| crystal | symmetry | system | theory | remark | result |
|---|---|---|---|---|---|
| rhombohedral TiTa4 | #166 | -2.4% biaxial strain parallel to (0001) | HISS | - | N(E) within ~0.2 eV of EF 0.918 states/eV per atom; strain energy 26.18 meV per atom; half-trace of the in-plane stress tensor (compression negative) -10.30 GPa |
| InHSe | P-1 | - | rVV10 | - | mean atomic volume 24.9 Å³ per atom |
| monoclinic ZnAu2F8 | #12 | - | HSE06 hybrid DFT | - | calculated bandgap energy 3.53 eV |
| cubic Ti3GaC | #221 | - | PET-OMat-S (machine-learned potential) | - | mean atomic volume 14.4 Å³ per atom |
| orthorhombic HfV2C2 | #71 | - | r²SCAN+SOC | - | N(E) within ~0.2 eV of EF 0.334 states/eV per atom |
| tetragonal Sr2Cr3As2O2 | #119 | pressurized to 12 GPa | r²SCAN+rVV10 | - | net magnetization 0.34 μB/atom |
| tetragonal Ti4IrAu | #123 | - | DFT (PBEsol) | - | N(E) within ~0.2 eV of EF 0.499 states/eV per atom; polycrystalline shear modulus in the Voigt-Reuss-Hill approximation 73.22 GPa; Hill Young's modulus EH 191.8 GPa; stiffness matrix element C11 276.4 GPa; stiffness matrix element C12 106.0 GPa; stiffness matrix element C13 143.6 GPa |
| CaC2-type barium peroxide | - | -1% [100] uniaxial strain | DFT (PBEsol) | - | lowest ω_opt(Γ) (< 0 if imaginary) 166.1 cm-1 |
| cubic Pd2AgAs | #225 | - | GAM | - | ΔEf -0.17 eV/atom |
| Rb2SCl4IBr | I4mm | - | DFT (PBEsol) | doubtful | harmonic average of the effective mass of holes over crystal directions 1.107 m₀ |
| cubic TiCo2In | #225 | - | MS2 | - | net magnetization 0.26 μB/atom |
| orthorhombic La3Y3Zn3Al2Ga | #44 | - | MACE-MPA-0 (machine-learned potential) | - | mean atomic volume 25.1 Å³ per atom |
| tetragonal Ti3ZnIn2 | #123 | - | r2SCAN meta-GGA | - | calculated bandgap energy 0.00 eV |
| trigonal BaTiTa2O8 | #164 | - | r2SCAN meta-GGA | - | ΔEf -3.12 eV/atom |
| tetragonal NbWCN | #109 | - | vdW-DF2 | - | mean atomic volume 11.8 Å³ per atom |
| InAl2AsP2 | P3m1 | - | r2SCAN meta-GGA | - | average electron effective mass 0.34 m₀ |